Calculated properties

According to PBEsol, Cl at a Σ = 11 (113)[1-10] symmetric tilt GB in body-centred cubic Mo (area per solute atom of 0.99 nm²) (remark: only its sign in r2SCAN was checked against measurements) has a change in ideal work of separation per segregant atom, Rice-Wang thermodynamic model, segregant at its most favourable site on either fracture surface (negative if embrittling) of -3.72 eV.